Calculated properties

Crystal & System & expt. & Functional & Calculated minimum direct band gap [eV] \\
\hline
fluorite-type strontium chloride & -1% biaxial strain in the (001) plane & unstrained SrCl2 (Fm-3m): band gap = 7.5 eV & GW (G₀W₀@PBE) & 7.892 \\